## Mo3RuC2N2 in P-3m1
SCAN+rVV10 results
average DOS within approximately ±0.4 eV of the Fermi level: 0.529 states/eV per atom

## hexagonal Ga$_2$Ni$_4$YLa in P-6m2
r2SCAN+rVV10 results
average DOS within approximately ±0.4 eV of the Fermi level: 0.602 states/eV per atom

## B2 PdCu in Pm-3m, Hf substituting for Cu, 25% Hf
rSCAN results
remark: doubtful: the average over energy may be far from the value at the Fermi level itself, and can even change the other way
average DOS within approximately ±0.4 eV of the Fermi level: 0.372 states/eV per atom

## rhombohedral Al$_9$Y$_2$Ca in R-3m
BLYP results
average DOS within approximately ±0.4 eV of the Fermi level: 0.463 states/eV per atom

## cubic Fe$_4$MnSc in F-43m, Al incorporated on the Fe sublattice, site fraction 1/16
LDA results
average DOS within approximately ±0.4 eV of the Fermi level: 1.269 states/eV per atom
spin polarization near E$_F$: 8.56 %
total spin magnetic moment of the cell: 36.97 μ_B
largest atomic spin magnetic moment: 3.273 μ_B

## monoclinic V$_2$NiSe$_6$ in C2/m, As incorporated on the Se sublattice (site 2 of 3), site fraction 1/18
HSE06+D3(BJ) results
average DOS within approximately ±0.4 eV of the Fermi level: 0.225 states/eV per atom

## tetragonal CuSc$_2$Se$_4$ in I4$_1$/amd, Br incorporated on the Se sublattice, site fraction 1/16
HSE12s results
average DOS within approximately ±0.4 eV of the Fermi level: 0.335 states/eV per atom

## Ta2Nb2Se3S3 in Pm
LDA results
average DOS within approximately ±0.4 eV of the Fermi level: 0.466 states/eV per atom

## tetragonal In$_7$Pt$_2$Ca in I4/mmm, neutral vacant In site (12-fold site), supercell size: 30 atoms
PBEsol results
average DOS within approximately ±0.4 eV of the Fermi level: 0.426 states/eV per atom

## Hf2STe3 in Pm, As substituting for Te (site 2 of 3), 1 in 12
BEEF-vdW results
average DOS within approximately ±0.4 eV of the Fermi level: 0.228 states/eV per atom

## Ta2NbCN2 in Cm, neutral C vacancy (next to 6 Ta), 36-atom cell
HSE06 results
average DOS within approximately ±0.4 eV of the Fermi level: 0.307 states/eV per atom

## tetragonal ZnRh$_5$W$_4$ in P4/mmm, Ag incorporated on the Rh sublattice (site 2 of 3), 10% Ag-doped
OFR2 results
average DOS within approximately ±0.4 eV of the Fermi level: 0.570 states/eV per atom

## hexagonal Ti in P6/mmm
HISS results
average DOS within approximately ±0.4 eV of the Fermi level: 0.540 states/eV per atom

## cubic Pb$_3$Y in Pm-3m
HSE06 results
average DOS within approximately ±0.4 eV of the Fermi level: 0.522 states/eV per atom

## trigonal TaSi$_2$ in P3$_2$12, Mg incorporated on the Si sublattice, site fraction 1/18
r2SCAN results
average DOS within approximately ±0.4 eV of the Fermi level: 0.268 states/eV per atom

## BaAu2Sn in R-3m, Cd substituting for Au, 1 in 16
HSE06 results
average DOS within approximately ±0.4 eV of the Fermi level: 0.315 states/eV per atom

## hexagonal GaV$_2$C in P6$_3$/mmc, Ir incorporated on the Ga sublattice, site fraction 1/8
r2SCAN+SOC results
average DOS within approximately ±0.4 eV of the Fermi level: 0.550 states/eV per atom

## tetragonal In$_2$Ni$_4$Ir$_2$C in P4/mmm, neutral vacant C site, supercell size: 36 atoms
r2SCAN results
remark: doubtful: the average over energy may be far from the value at the Fermi level itself, and can even change the other way
average DOS within approximately ±0.4 eV of the Fermi level: 0.710 states/eV per atom

## rhombohedral WTa$_3$O$_6$ in R3
HSE06 results
remark: doubtful: the cells may differ in a second way, such as a distortion that only some of them made, so their differences needn't come from the stated change
average DOS within approximately ±0.4 eV of the Fermi level: 0.391 states/eV per atom

## hexagonal Ta$_2$CN in P-6m2
PBEsol results
average DOS within approximately ±0.4 eV of the Fermi level: 0.498 states/eV per atom

## orthorhombic TiZr$_2$HfSi$_8$ in Amm2, neutral vacant Zr site, supercell size: 36 atoms
PBEsol results
average DOS within approximately ±0.4 eV of the Fermi level: 0.242 states/eV per atom

## hexagonal Mn$_6$CaAs$_4$ in P-6m2, neutral Ca-on-As antisite (9-fold site), supercell size: 33 atoms
BEEF-vdW results
remark: not the ground state
average DOS within approximately ±0.4 eV of the Fermi level: 0.752 states/eV per atom
spin polarization near E$_F$: -17.08 %
total spin magnetic moment of the cell: 49.64 μ_B
largest atomic spin magnetic moment: 3.192 μ_B

## Ni2Al9 in P21/c, Zn substituting for Al (site 5 of 5), 1 in 36
PBEsol results
average DOS within approximately ±0.4 eV of the Fermi level: 0.326 states/eV per atom

## Hf5Si3 in P63/mcm, Fe substituting for Si, 16.7% Fe
TASK results
remark: doubtful: the run may have ended in a false, metastable or unconverged electronic or spin state
average DOS within approximately ±0.4 eV of the Fermi level: 0.617 states/eV per atom
spin polarization near E$_F$: 0.58 %
total spin magnetic moment of the cell: 0.178 μ_B
largest atomic spin magnetic moment: 0.060 μ_B